Relaxed structures from a DFT study of Hf on Al's site next to a vacancy of La in LaAlO3 (R-3c)

They can include metastable forms and reference structures, such as a clean host or a free molecule. Learned potentials proposed many of the starting structures, and made any amorphous part.

A periodic cell (Al31HfLa31O96, charge -1, net moment 1 μB), relaxed in HSEsol:
159
Lattice="0 0 -12.9794 0 -12.2856 4.3265 -10.6397 6.1428 4.3265" pbc="T T T"
La -0.041 -3.011 -11.817
O -1.339 -0.648 -11.823
Al -0.004 -6.14 -10.809
O -0.125 -4.558 -9.799
O -2.772 0.037 -9.762
La -2.665 -4.592 -9.71
O -3.897 -2.375 -9.66
O -1.245 -2.159 -9.717
La -5.298 0.001 -9.743
La -0.015 0.007 -9.737
O -1.195 -7.005 -9.626
O -6.501 2.202 -9.635
Al -0.001 -3.074 -8.654
Al -0.03 -12.244 -8.625
Al -2.658 -7.688 -8.648
Al -7.96 1.535 -8.63
O -1.459 -8.645 -7.554
La 0 -6.145 -7.573
O -4.092 -4.032 -7.599
O -1.415 -3.768 -7.625
La -7.973 -1.544 -7.566
La -2.671 -1.526 -7.586
O -1.436 0.61 -7.554
O -4.109 0.865 -7.645
La -5.313 3.059 -7.575
O -9.369 5.232 -7.555
O -2.538 -6.197 -7.493
O -5.21 -1.583 -7.508
O -6.773 0.585 -7.541
O -7.834 3.024 -7.483
Al -0.007 -9.212 -6.492
Al -7.98 -4.593 -6.485
Al -2.669 -4.603 -6.496
Al -5.324 0.003 -6.482
Al -7.982 4.604 -6.482
O -5.433 -7.631 -5.47
O -0.142 -7.634 -5.483
La -0.006 -3.055 -5.476
O -8.085 -2.998 -5.487
O -2.833 -3.009 -5.541
O -5.44 1.589 -5.477
O -3.869 -9.811 -5.434
La -2.661 -7.702 -5.428
La -7.948 -7.615 -5.382
O -6.55 -5.204 -5.386
O -1.249 -5.191 -5.389
La -10.635 -3.053 -5.395
La -5.328 -3.05 -5.434
O -1.211 -0.861 -5.361
O -9.193 -0.578 -5.423
O -3.889 -0.587 -5.447
La -7.961 1.537 -5.398
La -2.67 1.536 -5.398
O -9.224 3.757 -5.354
O -1.202 -10.069 -5.319
O -3.899 -5.451 -5.342
O -9.191 -5.393 -5.315
O -6.531 -0.849 -5.324
Al -2.658 -10.749 -4.332
Al -0.001 -6.172 -4.339
Al -5.317 -6.146 -4.322
Al -7.973 -1.522 -4.325
Al -2.705 -1.519 -4.328
Al -5.323 3.061 -4.322
O -1.502 -2.538 -3.419
O -4.175 -2.238 -3.403
La -0.01 -9.233 -3.251
O -4.083 -7.076 -3.261
O -6.731 -6.832 -3.294
O -1.437 -6.836 -3.304
La -2.725 -4.65 -3.299
O -9.432 -2.195 -3.321
O -2.546 0.037 -3.302
O -9.4 2.141 -3.255
O -4.071 2.172 -3.262
O -6.74 2.38 -3.302
O -2.547 -9.252 -3.19
O -10.494 -4.627 -3.167
La -7.998 -4.613 -3.235
O -6.792 -2.495 -3.228
O -7.853 -0.042 -3.186
La -5.246 -0.017 -3.187
O -10.513 4.568 -3.195
La -7.983 4.597 -3.238
O -5.177 -4.662 -3.135
Al -2.675 -7.675 -2.169
Al -5.339 -3.019 -2.192
Al -7.972 1.528 -2.168
Hf -0.087 -3.02 -2.128
Al -2.664 1.487 -2.143
O -2.844 -6.07 -1.158
O -8.089 3.118 -1.159
O -0.128 -10.7 -1.131
O -6.572 -8.291 -1.062
O -1.255 -8.274 -1.068
La -5.362 -6.197 -1.067
O -8.087 -6.096 -1.132
O -3.879 -3.683 -1.101
O -9.177 -3.65 -1.092
La -7.975 -1.515 -1.082
O -5.496 -1.506 -1.137
O -6.581 0.914 -1.069
La -5.304 3.042 -1.079
O -3.912 -8.515 -1.033
O -6.487 -3.946 -0.994
O -9.223 0.678 -1.039
O -3.976 0.815 -1.035
O -1.221 -4.07 -0.887
Al -0.001 -9.212 0.007
Al -7.966 -4.602 0.01
Al -5.268 -0.025 -0.02
Al -2.646 -4.642 0.078
O -9.406 3.989 0.913
O -1.409 -9.891 1.035
O -9.428 -5.259 1.009
O -4.147 -5.27 0.969
O -6.747 -0.688 1.022
La -2.675 1.439 1.023
La -0.072 -12.204 1.087
O -5.208 -7.718 1.143
La -2.684 -7.732 1.106
O -6.779 -5.572 1.102
O -1.486 -5.62 1.147
La -5.284 -3.013 1.076
O -9.4 -0.983 1.059
O -10.469 1.39 1.139
La -7.918 1.503 1.062
O -5.237 1.504 1.141
O -6.774 3.671 1.108
O -2.563 -3.175 1.221
O -7.829 -3.126 1.153
O -4.122 -0.869 1.174
Al -2.662 -1.529 2.116
Al -10.638 -6.132 2.162
Al -5.327 -6.134 2.16
Al -7.971 -1.545 2.157
Al -5.318 3.068 2.162
O -2.779 -9.144 3.165
O -9.174 -6.71 3.198
O -3.872 -6.718 3.223
La -7.967 -4.594 3.236
O -5.446 -4.553 3.165
O -6.56 -2.135 3.25
O -8.107 0.04 3.181
O -10.632 4.779 3.23
O -1.215 -11.274 3.267
O -6.526 -6.987 3.329
O -9.222 -2.382 3.301
La -10.612 -0.073 3.271
O -9.094 2.491 3.26
Al -7.964 -7.654 4.308
Al -5.321 -3.071 4.316
O -4.117 -8.344 5.326
O -6.747 -3.758 5.342
O -9.447 0.878 5.327
La -5.324 -6.15 5.4
O -9.402 -4 5.403
O -7.847 -6.175 5.483
O -10.502 -1.573 5.465

A periodic cell (Al31HfLa31O96, charge -2), relaxed in HSEsol:
159
Lattice="0 0 -12.9794 0 -12.2856 4.3265 -10.6397 6.1428 4.3265" pbc="T T T"
O -1.405 -0.637 -11.891
Al -2.654 -1.535 -10.812
O -1.242 -7.047 -9.724
La -2.651 -4.614 -9.729
O -0.174 -4.602 -9.747
O -3.906 -2.444 -9.731
O -1.254 -2.163 -9.732
La -5.311 0.019 -9.722
O -2.809 -0.007 -9.738
La -0.109 0.014 -9.72
O -6.561 2.162 -9.724
Al -0.008 -3.077 -8.656
Al -2.665 -7.677 -8.646
Al -7.981 1.537 -8.649
La -2.664 -10.742 -7.564
O -1.435 -8.608 -7.601
La -5.313 -6.154 -7.562
O -2.49 -6.154 -7.561
La -0.012 -6.136 -7.576
O -4.082 -4.005 -7.583
O -1.423 -3.722 -7.581
La -2.675 -1.546 -7.555
O -6.742 0.607 -7.56
O -4.101 0.881 -7.606
O -7.802 3.053 -7.558
O -9.396 5.182 -7.623
O -5.151 -1.565 -7.524
O -1.477 0.555 -7.55
Al -5.318 -9.212 -6.489
Al -0.035 -9.181 -6.496
Al -2.667 -4.624 -6.484
Al -5.312 0.005 -6.483
Al -0.049 0.004 -6.458
Al -7.993 4.582 -6.512
O -1.305 -10.14 -5.497
O -0.161 -7.578 -5.539
O -3.918 -9.856 -5.428
O -5.487 -7.68 -5.406
O -9.223 -5.513 -5.404
O -3.906 -5.535 -5.416
O -6.564 -5.233 -5.417
O -1.262 -5.203 -5.387
O -8.121 -3.067 -5.42
La -5.327 -3.068 -5.408
O -2.855 -3.064 -5.419
La -0.006 -3.089 -5.394
O -6.545 -0.896 -5.368
O -1.251 -0.945 -5.389
O -9.199 -0.596 -5.438
O -3.891 -0.585 -5.404
La -7.978 1.538 -5.421
O -5.493 1.559 -5.429
O -9.237 3.676 -5.416
La -2.592 -7.724 -5.346
Al -2.626 -10.723 -4.308
Al -0.002 -6.187 -4.312
Al -5.308 -6.144 -4.331
Al -7.987 -1.529 -4.327
Al -2.668 -1.524 -4.327
La -5.277 -9.217 -3.25
O -6.731 -6.768 -3.254
O -1.434 -6.738 -3.251
O -10.472 -4.625 -3.253
La -7.992 -4.604 -3.309
O -5.141 -4.59 -3.274
La -2.651 -4.618 -3.251
O -9.444 -2.139 -3.342
O -4.097 -2.132 -3.262
La -5.315 0.017 -3.256
O -4.067 2.141 -3.267
O -9.38 2.171 -3.261
O -2.663 -9.223 -3.238
O -4.074 -7.026 -3.232
O -6.762 -2.457 -3.229
O -1.437 -2.459 -3.236
O -7.83 -0.006 -3.225
O -2.486 -0.012 -3.225
La -0.01 0.001 -3.244
O -6.725 2.424 -3.248
O -10.508 4.566 -3.223
La -8.02 4.557 -3.216
Al -2.612 -7.712 -2.183
Al -5.303 -3.056 -2.177
Al -0.006 -3.08 -2.158
Al -7.984 1.544 -2.167
Al -2.663 1.537 -2.172
O -9.198 -3.598 -1.269
O -8.217 -6.192 -1.173
La -2.596 -10.691 -1.139
O -3.933 -8.547 -1.068
O -6.581 -8.281 -1.055
La -5.256 -6.188 -1.1
La -0.002 -6.235 -1.147
O -2.811 -6.132 -1.096
O -6.447 -4.006 -1.098
O -1.216 -3.993 -1.056
O -3.857 -3.666 -1.105
O -5.496 -1.53 -1.075
La -2.653 -1.52 -1.094
O -0.186 -1.53 -1.098
La -8.03 -1.432 -1.066
O -3.923 0.629 -1.096
O -9.248 0.684 -1.093
O -6.586 0.905 -1.078
O -8.13 3.081 -1.096
La -5.322 3.066 -1.073
O -0.162 -10.833 -0.959
O -1.319 -8.301 -0.988
Al -5.315 -9.212 0.003
Al -0.006 -9.216 -0.044
Hf -8.067 -4.557 0.032
Al -2.642 -4.611 -0.008
Al -5.322 0.008 0.002
Al -0.003 -0.006 0.001
Al -7.98 4.602 0.01
O -1.406 -9.843 1.111
O -5.128 -7.713 1.126
La -2.642 -7.69 1.075
O -6.696 -5.623 1.11
O -1.426 -5.522 1.095
O -9.443 -5.383 1.141
O -4.077 -5.233 1.064
O -2.505 -3.075 1.092
La -0.003 -3.089 1.066
La -5.247 -3.034 1.106
O -4.049 -0.899 1.075
O -9.299 -0.769 1.067
O -6.692 -0.59 1.112
O -10.497 1.545 1.087
La -8.004 1.52 1.099
O -5.151 1.55 1.066
O -6.744 3.696 1.1
O -9.399 3.968 1.081
O -7.695 -2.979 1.168
Al -5.307 -6.159 2.185
Al -0.001 -6.141 2.151
Al -8.001 -1.498 2.188
O -2.847 -9.203 3.231
La -0.008 -9.21 3.233
O -5.511 -4.588 3.222
O -9.211 2.475 3.248
La -7.974 4.598 3.244
O -1.262 -11.375 3.26
O -6.544 -7.068 3.285
O -9.226 -6.795 3.266
O -3.898 -6.735 3.266
La -8.049 -4.581 3.318
O -6.543 -2.104 3.289
O -8.138 0.03 3.257
O -9.174 -2.392 3.351
Al -5.33 -3.072 4.328
O -4.088 -8.299 5.397
O -7.824 -6.144 5.416
O -9.388 -3.98 5.426
O -6.742 -3.712 5.395
O -10.489 -1.542 5.43
La -7.992 -1.53 5.403
O -9.404 0.919 5.395
Al -7.98 -4.607 6.488
